Computed values

crystal, symmetry, case, functional, result, measured
Al2Au2Pr, #129, -, PET-OMat-S (machine-learned potential), formation energy -0.77 eV per atom, -
Sn3GeO8, P2, "Ga substituting for Sn (site 1 of 3), 1 in 6", GGA-PBEsol, a-axis lattice constant 4.580 Å; lattice parameter b 5.656 Å; lattice parameter c 5.125 Å; mean distance between the dopant and its 6 nearest neighbours 2.012 Å; relative change in mean atomic volume -1.741 %, -
ordered In0.8Ga0.2P0.6Sb0.4(11-20) surface, #160, 6.4 Å film, GGA-PBEsol, mean NN distance 2.550 Å; separation of the film's two opposite outermost atomic planes 5.241 Å; shortest interatomic distance 2.373 Å, -
hcp palladium(0001) surface, #194, 9.1 Å film, PET-OMat-S (machine-learned potential), E_surf 1.20 J/m2, "Pd (fcc, Fm-3m): mean surface energy 2.1 J/m²"